DFT (r2SCAN) gives monoclinic Sn2GaBa2 (space group C2/m, no. 12) an interband ε2 (3 eV) of 16 and an interband ε2 (5 eV) of 5.3.

DFT (r2SCAN) predicts that Ba2Rh4BiSb3 (space group P-4m2) has an interband ε2 (3 eV) of 5.7 and an interband ε2 (5 eV) of 8.8.

DFT (r2SCAN) predicts that Ba2Pd5Ga4 (space group Fmmm) has an interband ε2 (0.5 eV) of 81, an interband ε2 (0.75 eV) of 75, an interband ε2 (1 eV) of 44, an interband ε2 (1.25 eV) of 25, an interband ε2 (1.5 eV) of 16 and an interband ε2 (2 eV) of 11.

DFT (r2SCAN) gives tetragonal Ni4Ca2Ge3P (space group P-4m2, no. 115) an interband ε2 (3 eV) of 7.2 and an interband ε2 (5 eV) of 8.6.